Computed values

Ag4Cu (C2/m), (100) face, 9.4 Å thick film by PET-OMat-S (machine-learned potential) => surface formation energy 0.9 J m⁻²
Cu3In2 (P-3m1), neutral In vacancy, 45-site supercell, μ_Cu at the Cu-rich limit by vdW-DF2 (remark: doubtful: it includes the strain energy of another functional's geometry) => E_f -0.2 eV
HfZr2Ti3N6 (P2/m), neutral C in an interstitial position, 24-site supercell, all Δμ = 0 relative to the elemental phases by N12 (remark: doubtful: it includes the strain energy of another functional's geometry) => E_f 3.3 eV
Ca2AuGa (Fm-3m), (110) face, 10.2 Å thick film by LDA => E_vac − E_F 3.4 eV